Compound & Symmetry & System & Method & Remark & Result \\
\hline
MgCu3S2Se2 & P3m1 & - & PET-MAD-S 1.6 (machine-learned potential) & - & shear modulus (Hill average) 17.39 GPa; Young's modulus (Hill average) 48.36 GPa; elastic constant C11 98.80 GPa; elastic constant C12 63.05 GPa; elastic constant C13 57.53 GPa; elastic constant C33 108.0 GPa \\
tetragonal Sr2HfSnO6 & I4/m & [110] axis strained by +2%, remaining dimensions unchanged & DFT (LDA) & - & energy relative to the unstrained cell 4.666 meV/atom; uniaxial stress, positive in tension 5.625 GPa \\
GaBCO & - & 2D sheet & DFT-PBEsol & doubtful & ionization potential 6.02 eV \\
trigonal TiWS3Se & P3m1 & - & GFN1-xTB (tight binding) & doubtful: it relaxed to a cell whose proportions differ from the given one's by over 8%; without LO-TO splitting & highest zone-center phonon frequency 434 cm⁻¹ \\